With MACE-MPA-0 (machine-learned potential), we obtain for CsLiCdO2 in P3m1 a volume of 18 Å³ per atom.